DFT results

a Si dangling bond (backed by two N and one O) with added O near the interface of SiO2 on Si3N4, 0.7 Å into the amorphous Si3N4 from interface 2
functional: DFT-HSE06
remark: one site in one model; the passivant also bonds to other atoms
net spin magnetic moment in charge state -1: 0.00 μB
shortest bond distance from the O atom, to a neighbouring Si, charge state -1: 1.599 angstrom
partial charge of the oxygen atom from intrinsic atomic orbitals, charge state -1: -0.92 e

gallium on the aluminum site near the interface of a-Al$_2$O$_3$ on a-InGaZnO$_4$, distance to interface 1 = 0.5 Å, in a-Al$_2$O$_3$, O coordination number 4
functional: DFT-HSE06
remark: one site in one model
net spin magnetic moment in charge state 0: 0.00 μB
shortest bond distance from the Ga atom, to a neighbouring O, charge state 0: 1.773 angstrom
partial charge of the gallium atom from intrinsic atomic orbitals, charge state 0: 1.16 e

oxygen vacancy (V_O) close to the interface between amorphous Al$_2$O$_3$ and amorphous In$_3$GaZn$_2$O$_8$, site with 2 Al and 1 In neighbors in amorphous Al$_2$O$_3$, 2.0 Å away from interface 1
functional: DFT-HSE06
remark: one site in one model
net spin magnetic moment in charge state 0: 0.00 μB
shortest Al-In internuclear distance across the vacancy with the defect in charge state 0: 3.32 angstrom

V_Si near the fully strained Si$_{0.75}$Ge$_{0.25}$/Si(001) heterointerface, 3.4 Å from interface 1 into the Si, bonded to 4 Si atoms
functional: DFT-HSE06
remark: one site in one model
net spin magnetic moment in charge state +2: 0.00 μB
nearest Si–Si spacing across the vacancy for q = +2: 3.88 angstrom

interstitial H near the interface of nitrided SiO2 on the polar faces of 4H-SiC, 2.1 Å into the 4H-SiC from interface 2, the C face, (000-1), of 4H-SiC against nitrided SiO2, bonded to 1 C at charge +1, bonded to 1 C at charge -1
functional: DFT-HSE06
remark: one site in one model
net spin magnetic moment in charge state 0: 1 μB
shortest bond distance from the H atom, to a neighbouring C, charge state 0: 1.106 angstrom
partial charge of the hydrogen atom from intrinsic atomic orbitals, charge state 0: 0.19 e
Hirshfeld spin population of the most spin-polarized atom, C, charge state 0: 0.53 μB

interstitial O near the interface of amorphous SiO2 on amorphous InGaZnO4 (model 2), 1.1 Å into the amorphous InGaZnO4 from interface 2, bonded to 2 In + 1 Zn at charge +2, bonded to 2 In + 1 Zn at charge -2
functional: DFT-HSE06
remark: one site in one model; the defect moves or rebonds away from this site
net spin magnetic moment in charge state +2: 2 μB
shortest bond distance from the O atom, to a neighbouring Zn, charge state +2: 2.128 angstrom
partial charge of the oxygen atom from intrinsic atomic orbitals, charge state +2: -0.59 e
Hirshfeld spin population of the most spin-polarized atom, O, charge state +2: 0.77 μB

H interstitial near the amorphous HfO$_2$/monolayer WSe$_2$ interface, 0.4 Å into the monolayer WSe2 from interface 1, bonded to 1 O at charge +1, bonded to 1 Hf at charge -1
functional: HSE06+D3(BJ)
remark: one site in one model; its depth differs with its charge
net spin magnetic moment in charge state -1: 0.00 μB
shortest bond distance from the H atom, to a neighbouring Hf, charge state -1: 1.869 angstrom
partial charge of the hydrogen atom from intrinsic atomic orbitals, charge state -1: -0.34 e

oxygen vacancy (V_O) close to the interface between amorphous HfO$_2$ and amorphous InGa$_3$Zn$_2$O$_8$, site with 1 Ga and 2 In neighbors in amorphous InGa$_3$Zn$_2$O$_8$, 4.1 Å away from interface 1
functional: DFT-HSE06
remark: one site in one model
net spin magnetic moment in charge state +1: 1 μB
nearest In–In spacing across the vacancy for q = +1: 3.61 angstrom
Hirshfeld spin population of the most spin-polarized atom, In, charge state +1: 0.27 μB

H interstitial close to the Si(111)/SiO$_2$ interface, 0.1 Å deep in the amorphous SiO$_2$ measured from interface #2, number of Si bonds 2 for charge +1 e and 1 for charge -1 e
functional: DFT-HSE06
remark: one site in one model
net spin magnetic moment in charge state +1: 0.00 μB
shortest bond distance from the H atom, to a neighbouring Si, charge state +1: 1.61 angstrom
partial charge of the hydrogen atom from intrinsic atomic orbitals, charge state +1: -0.14 e

O vacancy near the interface between monoclinic ZrO$_2$(001) and amorphous SiO$_2$, ZrO$_2$ on top, distance to interface 1 = 4.9 Å, in a-SiO$_2$, Si coordination number 2
functional: DFT-HSE06
remark: one site in one model
net spin magnetic moment in charge state 0: 0.00 μB
nearest Si–Si spacing across the vacancy for q = 0: 2.50 angstrom

Ge dangling bond (backed by two Ge and one O) with P in place of the Ge near the interface of Al2O3 on Ge(001), 0.8 Å below the upper Al$_2$O$_3$/Ge(001) interface (interface 1), in the Ge
functional: DFT-HSE06
remark: one site in one model
net spin magnetic moment in charge state -1: 1 μB
shortest bond distance from the P atom, to a neighbouring Ge, charge state -1: 2.329 angstrom
partial charge of the phosphorus atom from intrinsic atomic orbitals, charge state -1: -0.03 e
Hirshfeld spin population of the most spin-polarized atom, P, charge state -1: 0.60 μB

nitrogen vacancy near the Si$_2$N$_2$O/Si(001) interface, distance to interface 2 = 0.7 Å, in a-Si$_2$N$_2$O, Si coordination number 3
functional: DFT-HSE06
remark: one site in one model; the defect moves or rebonds away from this site
net spin magnetic moment in charge state -1: 0.00 μB
nearest Si–Si spacing across the vacancy for q = -1: 3.04 angstrom

an O vacancy near the interface of SiO2 on the polar faces of GaN, 5.8 Å into the amorphous SiO2 from interface 1, the Ga face, (0001), of GaN against SiO2, at a site bonded to 2 Si
functional: DFT-HSE06
remark: one site in one model
net spin magnetic moment in charge state +1: 1 μB
nearest Si–Si spacing across the vacancy for q = +1: 5.06 angstrom
Hirshfeld spin population of the most spin-polarized atom, Si, charge state +1: 0.68 μB

an O vacancy with added 2 F near the interface of amorphous Al2O3 on amorphous InGaZn4O7, 0.2 Å into the amorphous Al2O3 from interface 1
functional: DFT-HSE06
remark: one site in one model
net spin magnetic moment in charge state +1: 1 μB
Hirshfeld spin population of the most spin-polarized atom, O, charge state +1: 0.63 μB

Bi adsorbed on free-standing monolayer 1T-HfSe$_2$
functional: DFT-HSE06
remark: such sites, shapes and spins missed their lab check
net spin magnetic moment (q = +2): 1 μB
d$_{min}$(Bi–Se) in charge state +2: 2.68 angstrom
h_Bi above the outer atomic plane (q = +2): 1.89 angstrom
q$_{Bader}$(Bi), charge state +2: 0.94 e
net spin magnetic moment (q = +1): 2 μB
d$_{min}$(Bi–Se) in charge state +1: 2.67 angstrom

a Si dangling bond (backed by two Si and one O) with B in place of the Si near the interface of HfO2/SiO2 on Si(001), 0.6 Å into the Si from interface 1, the upper (001) face of Si against SiO2
functional: DFT-HSE06
remark: one site in one model; its depth differs with its charge
net spin magnetic moment in charge state +2: 0.00 μB
shortest bond distance from the B atom, to a neighbouring O, charge state +2: 1.328 angstrom
partial charge of the boron atom from intrinsic atomic orbitals, charge state +2: 0.36 e
Hirshfeld spin population of the most spin-polarized atom, Si, charge state +2: -0.14 μB